When amorphous La-Te-O (cation ratio La:Te = 45:55) is calculated with r²SCAN+rVV10 (remark: a learned potential made the glass), the mass density (ρ) is 5.633 g/cm³, the modulus of elasticity is 49.0 GPa, the mean number of nearest neighbours around a cation is 5.36, the mean nearest-neighbour bond distance is 2.294 Å and the energy of formation ΔE_f is -2.28 eV atom⁻¹.

When amorphous Hf29.6Zr4.4O62N4 is calculated with r²SCAN+rVV10 (remark: a learned potential made the glass), the mass density (ρ) is 8.919 g/cm³, the modulus of elasticity is 148 GPa, the mean number of nearest neighbours around a cation is 6.33, the mean nearest-neighbour bond distance is 2.112 Å and the energy of formation ΔE_f is -3.58 eV atom⁻¹.

We ran r²SCAN+rVV10 on amorphous arsenic-antimony-tellurium-selenium (10 at.% As, 10 at.% Sb, 58 at.% Te and 22 at.% Se) (remark: a learned potential made the glass) and found that its mass density (ρ) is 5.465 g/cm³, its modulus of elasticity is 18.7 GPa, its average CN is 2.37, its mean nearest-neighbour bond distance is 2.719 Å and its energy of formation ΔE_f is 0.0409 eV atom⁻¹.

We ran a learned potential on amorphous Si34.1Y2.6O46.3N17.1 and found that its mass density (ρ) is 2.692 g/cm³, its atom density is 74.94 atoms/nm³ and its mean cation co-ordination number is 4.135.

When amorphous Si67B33 oxide is calculated with r²SCAN+rVV10 (remark: a learned potential made the glass), the mass density (ρ) is 2.129 g/cm³, the modulus of elasticity is 51.2 GPa, the mean number of nearest neighbours around a cation is 3.65, the mean nearest-neighbour bond distance is 1.551 Å and the energy of formation ΔE_f is -2.84 eV atom⁻¹.

When amorphous cobalt-iron-phosphorus (85 at.% Co, 5 at.% Fe and 10 at.% P) is calculated with r²SCAN (remark: a learned potential made the glass), the mass density (ρ) is 8.457 g/cm³, the average CN is 12.4, the mean nearest-neighbour bond distance is 2.501 Å and the energy of formation ΔE_f is -0.00153 eV atom⁻¹.

When amorphous Nb-doped TiO2 (19 cation % Nb) is calculated with r²SCAN+rVV10 (remark: a learned potential made the glass), the mass density (ρ) is 4.095 g/cm³, the modulus of elasticity is 119 GPa, the mean number of nearest neighbours around a cation is 5.71, the mean nearest-neighbour bond distance is 1.956 Å and the energy of formation ΔE_f is -3.19 eV atom⁻¹.

We ran a learned potential on amorphous Al-Si-Ta-O (cation ratio Al:Si:Ta = 69:25:6) and found that its mass density (ρ) is 3.080 g/cm³, its atom density is 78.43 atoms/nm³ and its mean cation co-ordination number is 4.364.

We ran r²SCAN+rVV10 on amorphous Zn-Ga-Sn-O (cation ratio Zn:Ga:Sn = 69:26:5) (remark: a learned potential made the glass) and found that its mass density (ρ) is 5.502 g/cm³, its modulus of elasticity is 93.5 GPa, its mean number of nearest neighbours around a cation is 4.32, its mean nearest-neighbour bond distance is 1.961 Å and its energy of formation ΔE_f is -1.69 eV atom⁻¹.

When amorphous Al-Ba-Hf-O (cation ratio Al:Ba:Hf = 75:15:10) is calculated with r²SCAN+rVV10 (remark: a learned potential made the glass), the mass density (ρ) is 4.241 g/cm³, the modulus of elasticity is 103 GPa, the mean number of nearest neighbours around a cation is 5.03, the mean nearest-neighbour bond distance is 2.078 Å and the energy of formation ΔE_f is -3.30 eV atom⁻¹.

When amorphous Al-B-Na-Sr-O (cation ratio Al:B:Na:Sr = 53:28:14:5) is calculated with r²SCAN+rVV10 (remark: a learned potential made the glass), the mass density (ρ) is 2.680 g/cm³, the modulus of elasticity is 77.4 GPa, the mean number of nearest neighbours around a cation is 4.25, the mean nearest-neighbour bond distance is 1.891 Å and the energy of formation ΔE_f is -2.93 eV atom⁻¹.

When amorphous Sn-Mg-Zn-O (cation ratio Sn:Mg:Zn = 58:30:12) is calculated with r²SCAN+rVV10 (remark: a learned potential made the glass), the mass density (ρ) is 5.681 g/cm³, the modulus of elasticity is 123 GPa, the mean number of nearest neighbours around a cation is 5.39, the mean nearest-neighbour bond distance is 2.048 Å and the energy of formation ΔE_f is -2.02 eV atom⁻¹.

When amorphous Hf-Si-La-O (cation ratio Hf:Si:La = 50:29:21) is calculated with r²SCAN+rVV10 (remark: a learned potential made the glass), the mass density (ρ) is 6.707 g/cm³, the modulus of elasticity is 110 GPa, the mean number of nearest neighbours around a cation is 5.79, the mean nearest-neighbour bond distance is 2.115 Å and the energy of formation ΔE_f is -3.53 eV atom⁻¹.

We ran r²SCAN+rVV10 on amorphous Hf27.8Zr3.2Si2.9Al2.2O49.9N14.1 (remark: a learned potential made the glass) and found that its mass density (ρ) is 8.568 g/cm³, its modulus of elasticity is 147 GPa, its mean number of nearest neighbours around a cation is 5.90, its mean nearest-neighbour bond distance is 2.091 Å and its energy of formation ΔE_f is -3.16 eV atom⁻¹.

We ran r²SCAN+rVV10 on amorphous Ga30In26Zn25Sn19 oxide (remark: a learned potential made the glass) and found that its mass density (ρ) is 6.050 g/cm³, its modulus of elasticity is 112 GPa, its mean number of nearest neighbours around a cation is 5.05, its mean nearest-neighbour bond distance is 2.030 Å and its energy of formation ΔE_f is -1.80 eV atom⁻¹.

We ran r²SCAN+rVV10 on amorphous germanium-tellurium-selenium (15 at.% Ge, 72 at.% Te and 13 at.% Se) (remark: a learned potential made the glass) and found that its mass density (ρ) is 5.364 g/cm³, its modulus of elasticity is 19.0 GPa, its average CN is 2.41, its mean nearest-neighbour bond distance is 2.673 Å and its energy of formation ΔE_f is 0.0408 eV atom⁻¹.

When amorphous ITZO (Sn:In:Zn = 69:26:5) is calculated with r²SCAN+rVV10 (remark: a learned potential made the glass), the mass density (ρ) is 6.621 g/cm³, the modulus of elasticity is 113 GPa, the mean number of nearest neighbours around a cation is 5.78, the mean nearest-neighbour bond distance is 2.092 Å and the energy of formation ΔE_f is -1.75 eV atom⁻¹.

When amorphous Ge32Sn14As11Te43 is calculated with r²SCAN+rVV10 (remark: a learned potential made the glass), the mass density (ρ) is 5.665 g/cm³, the modulus of elasticity is 30.3 GPa, the average CN is 3.04, the mean nearest-neighbour bond distance is 2.733 Å and the energy of formation ΔE_f is 0.0156 eV atom⁻¹.

When amorphous Al-Hf-Sr-O (cation ratio Al:Hf:Sr = 75:15:10) is calculated with r²SCAN+rVV10 (remark: a learned potential made the glass), the mass density (ρ) is 4.392 g/cm³, the modulus of elasticity is 131 GPa, the mean number of nearest neighbours around a cation is 5.05, the mean nearest-neighbour bond distance is 1.974 Å and the energy of formation ΔE_f is -3.31 eV atom⁻¹.

When amorphous La/Ti-doped Al2O3 (16 cation % La and 8 cation % Ti) is calculated with r²SCAN+rVV10 (remark: a learned potential made the glass), the mass density (ρ) is 3.913 g/cm³, the modulus of elasticity is 124 GPa, the mean number of nearest neighbours around a cation is 5.10, the mean nearest-neighbour bond distance is 1.985 Å and the energy of formation ΔE_f is -3.34 eV atom⁻¹.

When amorphous germanium-tellurium-sulfur (40 at.% Ge, 37 at.% Te and 23 at.% S) is calculated with r²SCAN+rVV10 (remark: a learned potential made the glass), the mass density (ρ) is 4.720 g/cm³, the modulus of elasticity is 25.3 GPa, the average CN is 2.80, the mean nearest-neighbour bond distance is 2.517 Å and the energy of formation ΔE_f is -0.0600 eV atom⁻¹.

We ran r²SCAN+rVV10 on amorphous La-Si-Ti-O (cation ratio La:Si:Ti = 60:33:7) (remark: a learned potential made the glass) and found that its mass density (ρ) is 5.132 g/cm³, its modulus of elasticity is 77.8 GPa, its mean number of nearest neighbours around a cation is 5.97, its mean nearest-neighbour bond distance is 2.279 Å and its energy of formation ΔE_f is -3.53 eV atom⁻¹.

When amorphous Fe65P22B13 is calculated with r²SCAN (remark: a learned potential made the glass), the mass density (ρ) is 6.742 g/cm³, the average CN is 11.3, the mean nearest-neighbour bond distance is 2.461 Å and the energy of formation ΔE_f is -0.110 eV atom⁻¹.

When amorphous Ga30Ge20Te50 is calculated with r²SCAN+rVV10 (remark: a learned potential made the glass), the mass density (ρ) is 5.402 g/cm³, the modulus of elasticity is 34.5 GPa, the average CN is 3.28, the mean nearest-neighbour bond distance is 2.659 Å and the energy of formation ΔE_f is -0.155 eV atom⁻¹.

When amorphous germanium-silicon-tellurium (35 at.% Ge, 16 at.% Si and 49 at.% Te) is calculated with r²SCAN+rVV10 (remark: a learned potential made the glass), the mass density (ρ) is 5.037 g/cm³, the modulus of elasticity is 29.4 GPa, the average CN is 3.04, the mean nearest-neighbour bond distance is 2.617 Å and the energy of formation ΔE_f is 0.0798 eV atom⁻¹.

When amorphous La50Ti50 oxide is calculated with r²SCAN+rVV10 (remark: a learned potential made the glass), the mass density (ρ) is 5.228 g/cm³, the modulus of elasticity is 93.5 GPa, the mean number of nearest neighbours around a cation is 6.31, the mean nearest-neighbour bond distance is 2.258 Å and the energy of formation ΔE_f is -3.60 eV atom⁻¹.

When amorphous Al16.6Si15.1Hf7.9O39.2N21.1 is calculated with r²SCAN+rVV10 (remark: a learned potential made the glass), the mass density (ρ) is 4.503 g/cm³, the modulus of elasticity is 148 GPa, the mean number of nearest neighbours around a cation is 4.55, the mean nearest-neighbour bond distance is 1.864 Å and the energy of formation ΔE_f is -2.48 eV atom⁻¹.

We ran r²SCAN+rVV10 on amorphous Ba50Hf50 oxide (remark: a learned potential made the glass) and found that its mass density (ρ) is 6.990 g/cm³, its modulus of elasticity is 64.8 GPa, its mean number of nearest neighbours around a cation is 6.25, its mean nearest-neighbour bond distance is 2.449 Å and its energy of formation ΔE_f is -3.47 eV atom⁻¹.

We ran r²SCAN+rVV10 on amorphous Hf27.8Al6.8La3O46.8N15.6 (remark: a learned potential made the glass) and found that its mass density (ρ) is 8.514 g/cm³, its modulus of elasticity is 144 GPa, its mean number of nearest neighbours around a cation is 5.80, its mean nearest-neighbour bond distance is 2.120 Å and its energy of formation ΔE_f is -3.11 eV atom⁻¹.

When amorphous Sn-Al-In-O (cation ratio Sn:Al:In = 49:40:11) is calculated with r²SCAN+rVV10 (remark: a learned potential made the glass), the mass density (ρ) is 5.595 g/cm³, the modulus of elasticity is 145 GPa, the mean number of nearest neighbours around a cation is 5.42, the mean nearest-neighbour bond distance is 1.992 Å and the energy of formation ΔE_f is -2.28 eV atom⁻¹.

We ran r²SCAN+rVV10 on amorphous Hf35Lu29Al20Si16 oxide (remark: a learned potential made the glass) and found that its mass density (ρ) is 7.153 g/cm³, its modulus of elasticity is 128 GPa, its mean number of nearest neighbours around a cation is 5.59, its mean nearest-neighbour bond distance is 2.051 Å and its energy of formation ΔE_f is -3.52 eV atom⁻¹.

When amorphous IGZO (Zn:In:Ga = 35:33:32) is calculated with r²SCAN+rVV10 (remark: a learned potential made the glass), the mass density (ρ) is 5.889 g/cm³, the modulus of elasticity is 102 GPa, the mean number of nearest neighbours around a cation is 4.75, the mean nearest-neighbour bond distance is 2.022 Å and the energy of formation ΔE_f is -1.78 eV atom⁻¹.